Relaxed structures from a DFT study of interstitial O near the interface of amorphous Al2O3 on amorphous InGaZn4O7

They can include metastable forms and reference structures, such as a clean host or a free molecule. Learned potentials proposed many of the starting structures, and made any amorphous part.

A periodic cell (Al52Ga11In11O156Zn44, charge -2), relaxed in HSE06:
274
Lattice="11 0 0 0 11 0 0 0 25.5228" pbc="T T T"
Zn 3.582 4.41 0.034
Zn 0.567 1.342 0.172
O 5.529 3.893 0.164
O 8.573 7.764 0.162
Al 10.704 4.596 0.321
Zn 2.245 6.992 0.356
Zn 10.527 7.913 0.426
Zn 5.095 8.638 0.35
Ga 6.668 0.507 0.49
O 7.032 9.741 0.554
In 7.584 5.829 0.656
O 3.211 8.853 0.755
Zn 8.625 2.301 1.432
O 2.991 5.625 1.413
O 6.002 7.206 1.41
O 3.957 1.863 1.663
O 10.435 1.549 1.808
O 7.761 3.986 2.048
O 6.877 1.359 2.099
O 10.869 4.484 2.101
O 0.86 7.607 2.085
In 7.739 8.455 2.089
In 5.708 3.191 2.264
Zn 4.456 6.522 2.377
O 8.638 6.585 2.532
Zn 1.357 5.711 2.561
Zn 2.357 8.92 2.591
Zn 10.734 10.885 2.796
O 9.518 9.362 2.917
O 1.676 10.703 2.909
Ga 3.037 0.965 3.01
Zn 0.315 2.792 3.134
O 4.821 4.857 3.297
Zn 10.459 7.689 3.525
In 8.903 4.826 3.636
O 3.764 7.915 3.6
O 6.925 9.579 3.603
O 4.373 0.026 3.821
O 2.161 2.454 3.752
Zn 6.279 0.647 3.851
O 5.594 2.537 4.332
O 1.924 5.473 4.437
Zn 5.277 8.908 4.433
Ga 8.601 10.001 4.559
O 10.158 3.369 4.653
In 3.367 3.86 4.662
O 10.227 0.15 4.758
Zn 5.705 5.68 4.828
O 0.846 8.35 4.858
O 9.935 6.27 4.985
Zn 2.553 7.343 5.055
O 7.647 0.406 5.349
O 7.544 5.025 5.272
Zn 0.86 10.256 5.358
O 6.257 7.347 5.543
Zn 4.196 0.421 5.715
In 0.336 4.81 5.713
O 8.861 8.582 5.699
Zn 9.368 1.551 5.913
Ga 8.026 6.851 5.901
O 4.629 4.586 6.073
O 2.35 0.183 6.183
In 6.41 3.188 6.192
O 5.082 9.734 6.165
O 1.757 3.549 6.588
In 10.633 7.862 6.597
O 3.18 7.784 6.815
Zn 6.589 10.815 6.907
O 5.312 1.443 6.977
Zn 1.486 1.639 7.007
O 8.144 2.438 7.154
Zn 5.251 8.156 7.264
O 0.469 6.115 7.405
O 0.612 9.484 7.373
O 10.65 1.471 7.541
Zn 2.671 9.589 7.488
O 8.68 6.92 7.698
Zn 4.672 5.095 7.981
O 6.245 4.037 8.19
Zn 2.276 6.766 8.168
O 6.666 9.636 8.431
Ga 1.939 3.82 8.474
O 5.568 6.759 8.54
Zn 4.233 1.181 8.575
Zn 9.691 2.84 8.571
Zn 10.938 10.83 8.585
O 2.515 2.084 8.78
Zn 6.989 2.388 8.857
O 3.035 5.147 8.885
Zn 7.276 5.598 8.897
O 3.785 10.301 8.913
Zn 10.237 5.676 9.013
In 8.192 8.481 9.137
O 0.374 3.947 9.411
O 8.766 4.436 9.382
O 9.415 10.081 9.611
O 2.244 7.769 9.758
O 5.667 1.388 9.926
O 8.562 2.001 10.093
Zn 5.631 10.208 10.121
O 1.089 10.925 10.143
O 10.442 7.089 10.297
O 7.483 7.039 10.412
Zn 5.416 7.171 10.437
In 2.777 9.573 10.675
Ga 8.524 0.317 10.806
In 2.091 1.653 10.855
Ga 1.116 7.198 11.065
Ga 8.42 3.64 11.184
O 4.689 8.79 11.227
Zn 10.706 9.766 11.23
O 3.629 3.142 11.288
O 7.156 10.306 11.342
Ga 5.356 2.454 11.419
O 6.599 3.871 11.401
Zn 0.385 4.376 11.422
Zn 8.937 6.951 11.749
O 3.272 0.249 11.814
O 9.59 4.919 11.895
O 1.175 8.777 12
O 9.83 0.267 12.09
O 0.711 2.588 12.088
Zn 3.49 4.891 12.068
O 1.655 5.742 12.093
O 4.963 6.124 12.056
O 9.387 8.684 12.59
O 8.561 2.529 12.84
Zn 6.523 5.315 12.844
Ga 10.251 1.78 12.946
O 5.383 1.593 13.046
Zn 4.646 7.836 13.046
Zn 7.705 9.578 13.059
Al 3.962 0.537 13.379
O 8.016 6.386 13.555
Zn 10.99 8.729 13.69
Zn 9.825 5.477 13.826
O 2.897 7.522 13.895
Zn 1.648 2.876 14.113
O 3.141 4.517 14.134
Al 1.86 5.96 14.121
O 6.269 8.341 14.117
O 3.061 1.636 14.335
Zn 4.574 2.992 14.252
O 0.579 4.548 14.326
O 4.179 10.007 14.306
O 6.36 4.11 14.437
O 0.238 6.972 14.425
Ga 7.902 3.054 14.507
O 10.99 1.631 14.573
O 1.226 9.881 14.718
O 7.224 10.576 14.675
Al 2.768 8.982 14.882
O 9.227 4.113 15.025
Al 7.554 7.386 14.967
Al 5.729 9.782 15.256
Al 0.38 0.224 15.536
O 7.854 1.879 15.942
Al 10.773 3.938 15.926
O 8.881 8.076 15.885
Al 8.113 0.172 16.021
O 9.775 10.569 15.999
Al 3.119 4.449 16.148
Al 6.004 4.82 16.118
O 4.476 5.721 16.097
O 2.004 6.053 16.064
O 4.692 3.249 16.223
Al 0.39 6.773 16.192
O 1.619 3.349 16.258
O 6.932 6.391 16.261
O 3.142 8.554 16.536
O 5.358 0.189 16.573
O 6.148 8.858 16.723
O 10.28 5.603 16.8
O 1.016 0.631 17.038
Al 9.773 9.073 16.953
O 7.417 4.196 17.125
O 0.382 8.318 17.069
Al 4.939 1.79 17.181
O 10.024 3.031 17.263
Al 3.532 6.503 17.417
Al 1.699 2.107 17.501
Al 8.657 5.402 17.549
Al 8.108 2.615 17.576
Al 6.47 7.459 17.803
Al 1.969 8.752 17.812
O 7.746 10.873 17.758
O 3.355 1.593 17.975
O 3.174 4.746 17.973
Al 6.067 10.202 17.966
O 6.258 2.308 18.296
O 5.041 6.636 18.488
O 7.819 6.597 18.602
O 2.442 7.269 18.606
O 9.582 9.457 18.695
O 2.216 10.091 18.879
O 8.94 1.862 19.019
O 1.208 2.958 18.974
Al 10.318 3.118 19.064
O 9.197 4.559 19.147
O 6.112 8.838 19.141
Al 8.963 0.115 19.217
O 5.078 0.101 19.32
Al 3.328 0.394 19.264
Al 2.569 4.196 19.5
Al 5.787 3.114 19.758
O 3.995 3.117 20.149
O 6.476 4.707 20.1
O 1.186 5.324 20.065
Al 5.226 5.952 20.092
Al 10.061 8.512 20.078
Al 8.217 5.636 20.152
O 0.782 8.427 20.216
O 10.726 0.255 20.318
Al 2.069 6.989 20.321
O 9.392 7.001 20.481
Al 1.216 10.168 20.459
Al 5.106 8.651 20.573
O 7.804 10.86 20.574
O 3.609 5.592 20.651
Al 6.128 0.337 20.795
O 2.494 0.435 20.835
O 10.577 3.05 20.932
O 3.375 8.34 20.979
O 5.938 2.046 21.172
O 5.889 7.162 21.221
Al 0.602 4.389 21.406
Al 10.775 1.459 21.666
O 9.543 9.199 21.655
O 5.357 10.005 21.663
Al 4.304 2.624 21.869
O 2.207 3.788 22.046
O 8.391 5.571 22.033
O 1.873 6.653 22.134
Al 9.056 7.314 22.19
Al 8.448 10.518 22.234
O 0.992 10.082 22.412
O 9.271 1.161 22.544
Al 3.307 5.343 22.503
Al 2.377 0.337 22.619
Al 3.02 8.072 22.739
O 3.99 1.162 22.818
O 4.739 4.081 22.832
O 1.091 1.642 22.935
O 10.812 4.829 22.952
O 7.664 7.94 23.018
O 6.889 0.314 23.053
Al 6.005 7.221 23.088
O 4.241 6.825 23.178
Al 8.981 4.601 23.334
O 10.463 7.502 23.274
O 7.579 3.393 23.402
Al 10.646 9.313 23.377
Al 5.114 10.574 23.379
O 3.311 9.838 23.476
Al 7.927 1.675 23.559
Al 0.849 6.37 23.641
Al 1.658 3.288 23.759
O 9.006 9.957 23.899
Al 6.065 4.225 24.007
O 2.295 5.109 24.085
O 5.784 8.867 24.085
O 6.56 5.883 24.222
O 1.962 7.878 24.203
Al 7.727 8.907 24.542
O 3.025 2.763 24.757
Al 2.141 9.576 24.973
O 5.069 0.409 25.085
O 0.407 3.176 25.088
O 9.094 4.756 25.114
O 0.322 9.533 25.095
O 8.04 1.498 25.28
O 2.19 0.339 25.404
O 0.361 6.162 25.409
Al 3.638 1.359 25.52

A periodic cell (Al52Ga11In11O156Zn44, charge -1, net moment 1 μB), relaxed in HSE06:
274
Lattice="11 0 0 0 11 0 0 0 25.5228" pbc="T T T"
Al 3.635 1.359 0.018
Zn 3.581 4.407 0.035
Zn 0.566 1.343 0.179
O 5.529 3.894 0.169
O 8.571 7.766 0.172
Al 10.704 4.595 0.327
Zn 2.248 6.988 0.36
Zn 10.528 7.913 0.42
Zn 5.098 8.644 0.363
Ga 6.665 0.511 0.499
O 7.026 9.744 0.567
In 7.586 5.835 0.661
O 3.212 8.851 0.768
Zn 8.628 2.311 1.427
O 3 5.622 1.42
O 6.016 7.209 1.421
O 3.954 1.873 1.681
O 10.438 1.558 1.819
O 6.878 1.373 2.107
O 7.765 3.997 2.057
O 10.872 4.485 2.109
O 0.867 7.606 2.083
In 7.746 8.461 2.103
In 5.712 3.201 2.264
Zn 4.462 6.53 2.377
Zn 1.363 5.71 2.563
O 8.668 6.6 2.556
Zn 2.356 8.916 2.603
Zn 10.724 10.897 2.804
O 9.523 9.368 2.94
Ga 3.04 0.965 3.026
O 1.673 10.697 2.975
Zn 0.327 2.799 3.144
O 4.849 4.876 3.306
Zn 10.464 7.686 3.514
In 8.918 4.829 3.641
O 3.775 7.916 3.61
O 6.938 9.581 3.625
O 4.39 0.022 3.816
Zn 6.293 0.65 3.85
O 2.168 2.454 3.779
O 5.55 2.547 4.351
O 1.939 5.465 4.438
Zn 5.271 8.935 4.433
In 3.411 3.862 4.64
Ga 8.615 10.004 4.586
O 10.181 3.386 4.67
O 10.237 0.157 4.777
Zn 5.722 5.709 4.84
O 0.875 8.352 4.845
O 9.94 6.286 5.021
Zn 2.575 7.325 5.062
O 7.551 5.02 5.276
Zn 0.915 10.276 5.297
O 7.646 0.417 5.357
O 6.298 7.366 5.557
Zn 4.218 0.468 5.7
In 0.36 4.822 5.725
O 8.882 8.606 5.757
Zn 9.38 1.558 5.925
Ga 8.068 6.851 5.907
O 4.624 4.621 6.088
O 2.372 0.217 6.171
In 6.418 3.208 6.195
O 5.042 9.743 6.177
O 1.783 3.593 6.643
In 10.686 7.884 6.584
O 3.2 7.743 6.834
Zn 6.582 10.812 6.9
O 5.329 1.456 6.989
Zn 1.496 1.665 6.997
O 8.155 2.458 7.159
Zn 5.286 8.151 7.247
O 0.514 6.132 7.426
O 0.675 9.487 7.375
Zn 2.736 9.599 7.437
O 10.667 1.492 7.552
O 8.694 6.888 7.714
Zn 4.667 5.116 7.978
O 6.237 4.043 8.202
Zn 2.299 6.768 8.209
O 6.673 9.624 8.417
Ga 1.95 3.829 8.512
O 5.566 6.761 8.537
Zn 4.232 1.187 8.572
Zn 9.688 2.85 8.575
Zn 10.966 10.831 8.563
O 2.516 2.088 8.787
Zn 6.989 2.388 8.851
Zn 7.284 5.601 8.883
O 3.79 10.307 8.916
Zn 10.236 5.694 9.001
O 3.081 5.126 9.07
In 8.228 8.488 9.098
O 0.388 3.977 9.442
O 8.776 4.446 9.406
O 9.431 10.093 9.595
O 2.293 7.721 9.821
O 5.67 1.389 9.925
O 8.564 2.011 10.095
Zn 5.641 10.231 10.101
O 1.089 10.916 10.145
O 10.43 7.116 10.285
O 7.494 7.063 10.39
Zn 5.475 7.261 10.412
In 2.778 9.576 10.666
Ga 8.525 0.32 10.785
In 2.082 1.645 10.851
Ga 1.082 7.209 11.078
Ga 8.422 3.654 11.189
O 4.699 8.83 11.234
Zn 10.705 9.776 11.225
O 3.621 3.14 11.267
Zn 3.455 5.053 11.278
O 7.164 10.303 11.325
Ga 5.35 2.458 11.413
O 6.593 3.873 11.395
Zn 0.385 4.366 11.447
Zn 8.917 6.963 11.731
O 3.245 0.246 11.833
O 9.6 4.942 11.922
O 4.911 6.128 11.952
O 1.162 8.781 12.012
O 9.807 0.253 12.097
O 0.709 2.573 12.105
O 1.698 5.734 12.05
O 9.376 8.662 12.611
O 8.556 2.537 12.835
Zn 6.442 5.309 12.809
Ga 10.235 1.765 12.946
O 5.371 1.595 13.036
Zn 4.645 7.834 13.008
Zn 7.703 9.592 13.048
Al 3.973 0.517 13.379
O 7.953 6.364 13.554
Zn 10.98 8.709 13.692
Zn 9.759 5.557 13.83
O 2.91 7.52 13.89
Zn 1.664 2.758 14.113
Al 1.927 5.978 14.082
O 6.252 8.349 14.098
Zn 4.58 2.982 14.252
O 3.007 4.448 14.262
O 0.682 4.48 14.287
O 4.176 9.995 14.316
O 3.098 1.599 14.382
O 6.363 4.113 14.43
O 0.215 6.886 14.369
Ga 7.924 3.084 14.506
O 0.024 1.578 14.553
O 1.219 9.829 14.74
O 7.218 10.584 14.665
O 9.384 4.055 14.92
Al 2.781 8.968 14.898
Al 7.514 7.386 14.966
Al 5.731 9.786 15.254
Al 0.366 0.177 15.545
O 7.88 1.894 15.923
O 8.902 8.01 15.864
Al 8.105 0.181 16.012
Al 10.802 3.905 15.996
O 9.751 10.534 15.977
Al 5.979 4.823 16.113
O 4.426 5.695 16.065
O 1.967 6.056 16.051
O 4.684 3.245 16.223
Al 3.071 4.423 16.186
O 6.85 6.409 16.241
Al 0.364 6.771 16.168
O 1.568 3.314 16.293
O 3.142 8.514 16.549
O 5.357 0.19 16.574
O 6.191 8.872 16.713
O 10.28 5.572 16.779
Al 9.746 9.047 16.949
O 0.979 0.604 17.051
O 7.461 4.205 17.055
O 0.366 8.308 17.052
Al 4.926 1.787 17.184
O 9.992 3.027 17.291
Al 3.508 6.508 17.4
Al 1.673 2.066 17.539
Al 8.085 2.607 17.583
Al 8.684 5.381 17.593
Al 6.452 7.453 17.792
Al 1.953 8.735 17.823
O 7.745 10.901 17.753
O 3.341 1.578 17.976
O 3.139 4.742 17.977
Al 6.073 10.208 17.97
O 6.255 2.343 18.276
O 5.027 6.61 18.461
O 7.812 6.59 18.583
O 2.424 7.252 18.609
O 9.56 9.448 18.685
O 2.223 10.081 18.873
O 8.912 1.867 19.042
O 1.187 2.942 18.994
Al 10.296 3.104 19.101
O 6.073 8.828 19.125
Al 8.962 0.117 19.226
O 9.191 4.563 19.174
O 5.095 0.122 19.322
Al 3.339 0.381 19.271
Al 2.555 4.193 19.517
Al 5.783 3.116 19.76
O 3.991 3.116 20.146
O 6.468 4.714 20.091
O 1.168 5.317 20.073
Al 5.209 5.953 20.082
Al 10.045 8.517 20.079
Al 8.194 5.645 20.169
O 0.768 8.425 20.198
O 10.717 0.253 20.308
Al 2.054 6.982 20.326
O 9.359 7.014 20.481
Al 1.212 10.163 20.456
O 3.595 5.589 20.648
Al 5.091 8.65 20.578
O 7.798 10.843 20.575
Al 6.131 0.341 20.82
O 2.489 0.43 20.829
O 10.565 3.042 20.955
O 3.36 8.34 20.98
O 5.942 2.056 21.172
O 5.881 7.16 21.212
Al 0.593 4.384 21.421
Al 10.773 1.445 21.677
O 9.544 9.201 21.661
O 5.343 10.003 21.665
Al 4.303 2.627 21.871
O 2.202 3.785 22.048
O 8.386 5.574 22.042
O 1.864 6.653 22.138
Al 9.049 7.317 22.198
Al 8.44 10.511 22.241
O 0.987 10.081 22.4
O 9.267 1.151 22.547
Al 3.302 5.344 22.508
Al 2.377 0.333 22.612
Al 3.009 8.074 22.744
O 3.99 1.159 22.809
O 4.736 4.084 22.833
O 1.093 1.633 22.943
O 6.878 0.319 23.041
O 10.805 4.832 22.962
O 7.655 7.946 23.019
Al 5.999 7.222 23.09
O 4.236 6.828 23.174
Al 8.977 4.601 23.342
O 10.458 7.503 23.281
O 7.577 3.393 23.407
Al 10.642 9.316 23.379
Al 5.106 10.576 23.386
O 3.299 9.845 23.485
Al 7.924 1.674 23.56
Al 0.844 6.369 23.648
Al 1.661 3.282 23.766
O 8.998 9.955 23.906
Al 6.063 4.227 24.011
O 2.295 5.106 24.088
O 5.778 8.871 24.093
O 6.555 5.887 24.226
O 1.96 7.878 24.211
Al 7.72 8.906 24.551
O 3.027 2.755 24.761
Al 2.14 9.577 24.988
O 5.066 0.414 25.092
O 0.406 3.174 25.092
O 9.092 4.755 25.124
O 0.32 9.539 25.093
O 8.036 1.496 25.283
O 0.362 6.161 25.415
O 2.19 0.334 25.451

A periodic cell (Al52Ga11In11O155Zn44), relaxed in r2SCAN:
273
Lattice="11 0 0 0 11 0 0 0 25.5228" pbc="T T T"
Al 3.637 1.337 0.047
Zn 3.576 4.388 0.066
Zn 0.558 1.304 0.181
O 5.529 3.879 0.174
O 8.574 7.729 0.167
Al 10.689 4.564 0.354
Zn 2.232 6.97 0.419
Zn 5.098 8.62 0.403
Ga 6.657 0.47 0.527
Zn 10.518 7.891 0.488
O 7.012 9.701 0.586
In 7.573 5.792 0.683
O 3.22 8.834 0.808
Zn 8.643 2.252 1.433
O 3.002 5.591 1.447
O 6.018 7.178 1.427
O 3.974 1.824 1.71
O 10.446 1.507 1.81
O 7.788 3.936 2.045
O 6.899 1.326 2.127
O 10.878 4.444 2.134
O 0.901 7.574 2.104
In 7.764 8.421 2.124
In 5.737 3.162 2.255
Zn 4.474 6.507 2.389
O 8.679 6.551 2.535
Zn 1.369 5.668 2.598
Zn 2.402 8.862 2.667
Zn 10.771 10.849 2.792
O 9.571 9.329 2.917
O 1.706 10.636 3.002
Ga 3.081 0.892 3.06
Zn 0.369 2.728 3.121
O 4.886 4.846 3.283
Zn 10.501 7.662 3.545
In 8.964 4.771 3.617
O 3.843 7.888 3.649
O 6.976 9.568 3.638
O 2.175 2.365 3.802
O 4.421 10.921 3.848
Zn 6.31 0.605 3.864
O 5.515 2.501 4.33
O 2.009 5.41 4.441
Zn 5.339 8.905 4.498
O 10.239 3.312 4.64
In 3.48 3.763 4.606
Ga 8.662 10.01 4.57
O 10.318 0.128 4.771
Zn 5.744 5.7 4.8
O 0.943 8.296 4.86
O 9.984 6.24 4.976
Zn 2.635 7.259 5.077
O 7.568 5.005 5.223
O 7.714 0.465 5.306
Zn 0.985 10.22 5.297
O 6.344 7.323 5.561
Zn 4.312 0.375 5.739
In 0.397 4.767 5.685
O 8.93 8.576 5.69
Zn 9.451 1.586 5.838
Ga 8.134 6.809 5.861
O 4.656 4.597 6.054
O 2.462 0.136 6.214
In 6.469 3.191 6.152
O 5.293 9.74 6.27
O 1.807 3.466 6.607
In 10.721 7.87 6.607
O 3.33 7.754 6.814
Zn 1.449 1.56 6.87
Zn 6.749 10.836 6.945
O 5.28 1.495 6.973
O 8.334 2.674 6.969
Zn 5.378 7.984 7.242
O 0.615 6.074 7.372
O 0.731 9.49 7.37
Zn 2.775 9.545 7.529
O 10.7 1.419 7.586
O 8.88 6.871 7.633
Zn 4.583 4.843 7.948
Zn 2.391 6.715 8.114
O 6.168 3.813 8.245
Ga 1.799 3.728 8.445
Zn 4.188 1.286 8.546
Zn 9.614 2.835 8.491
O 5.442 6.446 8.558
Zn 0.032 10.787 8.617
O 7.441 0.304 8.65
Zn 6.998 2.175 8.738
O 6.473 8.834 8.722
Zn 10.135 5.668 8.806
O 2.511 2.128 9.007
O 2.973 5.027 9.024
O 3.881 10.328 8.982
Zn 7.041 5.421 9.054
In 8.403 8.258 9.217
O 0.222 3.962 9.307
O 8.669 4.501 9.367
O 2.093 7.897 9.553
O 9.58 9.913 9.668
Zn 5.814 10.436 9.731
O 5.49 1.529 10.03
Zn 5.624 7.625 10.109
O 8.669 2.083 10.16
O 10.248 7.104 10.161
O 1.128 10.908 10.273
Ga 8.381 0.236 10.37
O 7.42 6.902 10.582
In 2.846 9.529 10.697
Ga 0.953 7.274 10.827
In 2.107 1.605 11.023
Zn 3.079 4.912 10.971
Ga 8.399 3.678 11.077
Zn 0.25 4.339 11.265
O 7.059 10.273 11.255
O 6.556 4.046 11.433
O 4.37 8.183 11.363
Zn 10.716 9.922 11.361
Ga 5.377 2.577 11.457
O 3.681 3.288 11.709
O 1.549 5.742 11.709
O 3.451 0.22 11.847
Zn 8.931 6.958 11.8
O 9.526 4.943 11.905
O 1.151 8.718 11.96
O 9.47 0.242 12.055
O 0.569 2.59 12.06
O 9.418 8.596 12.732
Ga 10.044 1.755 12.905
Zn 7.976 9.906 12.918
O 8.417 2.673 12.961
Zn 6.95 5.113 12.963
Zn 4.817 8.039 13.142
O 5.564 1.675 13.19
Al 4.056 0.571 13.431
Zn 0.107 8.547 13.647
Zn 9.865 5.338 13.818
O 8.152 6.272 13.785
Zn 4.213 3.289 14.016
O 3.083 7.559 13.997
Zn 1.381 2.755 14.123
O 3.015 1.709 14.173
Ga 7.08 2.356 14.186
O 6.352 8.324 14.213
O 0.018 1.218 14.316
O 2.69 4.493 14.315
O 4.271 10.03 14.343
O 6.175 4.062 14.396
Al 2.119 6.157 14.402
O 0.347 6.704 14.351
O 10.704 3.844 14.505
O 7.248 10.698 14.595
O 1.262 9.681 14.768
Al 2.878 9.012 14.992
Al 7.629 7.386 15.082
Al 5.845 9.791 15.284
Al 0.34 0.021 15.491
O 7.78 1.901 15.838
Al 8.14 0.198 16.025
O 9.147 7.784 15.964
O 9.71 10.421 15.977
O 4.553 3.166 16.134
Al 5.926 4.8 16.093
O 4.332 5.635 16.073
Al 10.806 3.816 16.223
Al 3.023 4.307 16.242
O 1.858 6.086 16.215
Al 0.156 6.782 16.176
O 1.521 3.236 16.345
O 6.795 6.41 16.266
O 5.362 0.153 16.584
O 3.229 8.565 16.627
O 10.153 5.441 16.728
O 6.511 8.939 16.728
O 0.93 0.53 16.988
O 7.414 4.183 17.02
Al 9.777 9.013 17.039
O 0.389 8.282 17.128
Al 4.845 1.763 17.153
O 9.856 2.874 17.302
Al 3.472 6.4 17.487
Al 1.618 1.955 17.587
Al 7.965 2.549 17.58
Al 8.572 5.378 17.62
O 7.762 0.053 17.777
Al 6.413 7.464 17.826
Al 1.989 8.709 17.872
O 3.295 1.513 17.986
O 3.105 4.65 18.021
Al 6.118 10.261 18.025
O 6.162 2.36 18.229
O 5.023 6.531 18.458
O 7.768 6.605 18.62
O 2.451 7.23 18.666
O 9.492 9.453 18.726
O 2.222 10.083 18.903
O 1.091 2.889 18.993
O 5.937 8.816 19.078
O 8.775 1.92 19.162
Al 10.196 3.074 19.168
O 9.164 4.575 19.162
Al 8.957 0.159 19.298
Al 3.361 0.363 19.335
O 5.127 0.158 19.37
Al 2.517 4.14 19.587
Al 5.751 3.081 19.767
O 6.452 4.677 20.095
O 1.131 5.295 20.082
Al 5.192 5.915 20.105
Al 10.02 8.505 20.105
O 3.953 3.046 20.167
Al 8.171 5.631 20.206
O 0.745 8.419 20.195
O 10.693 0.274 20.301
Al 2.017 6.966 20.364
O 9.355 6.99 20.498
Al 1.195 10.155 20.483
Al 5.032 8.629 20.594
O 7.77 10.781 20.591
O 3.574 5.545 20.662
Al 6.134 0.331 20.933
O 2.47 0.422 20.866
O 10.518 3.046 21.001
O 3.312 8.32 21.01
O 5.948 2.062 21.197
O 5.862 7.147 21.201
Al 0.55 4.394 21.457
Al 10.755 1.442 21.716
O 9.545 9.187 21.68
O 5.297 9.965 21.685
Al 4.305 2.595 21.902
O 2.163 3.772 22.05
O 8.362 5.558 22.059
O 1.833 6.628 22.166
Al 9.044 7.298 22.224
Al 8.423 10.467 22.265
O 0.955 10.073 22.414
Al 3.284 5.319 22.534
O 9.24 1.118 22.551
Al 2.36 0.31 22.655
O 3.986 1.126 22.828
O 4.716 4.068 22.84
Al 2.983 8.05 22.784
O 6.842 0.304 23
O 1.078 1.618 22.973
O 10.773 4.837 22.993
O 7.635 7.952 23.007
Al 5.983 7.209 23.101
O 4.22 6.806 23.176
O 10.446 7.494 23.309
O 7.553 3.371 23.405
Al 8.951 4.579 23.365
Al 10.628 9.305 23.426
Al 5.075 10.527 23.42
O 3.272 9.815 23.512
Al 7.897 1.653 23.564
Al 0.823 6.353 23.695
Al 1.657 3.261 23.796
O 8.976 9.941 23.933
Al 6.048 4.213 24.016
O 2.279 5.076 24.108
O 5.756 8.844 24.112
O 6.552 5.872 24.216
O 1.947 7.848 24.257
Al 7.711 8.871 24.576
O 3.042 2.735 24.774
Al 2.134 9.549 25.042
O 5.061 0.382 25.105
O 0.401 3.148 25.112
O 9.078 4.715 25.14
O 0.31 9.524 25.135
O 8.016 1.456 25.282
O 2.19 0.316 25.452
O 0.343 6.137 25.452
